Compound, Case, Method, Remark, Fermi contact term for ⁶⁹Ga [MHz], Dipolar hyperfine coupling T(⁶⁹Ga) (A∥ = A_iso + 2T) [MHz]
wurtzite gallium nitride, "(Al_{Ga}–V_{Ga}) defect complex, charge -1, spin 1, about C1 symmetry, nucleus: Ga with 4 N at 1.92 to 1.96 Å, 1.92 Å from the atom with the most spin, the highest in isotropic coupling's size of 3 such", r²SCAN on HSE06 geometries, the isotropic part lacks core polarization; in a test radical the isotropic part was over 25% off the all-electron value, -51.4, 0.52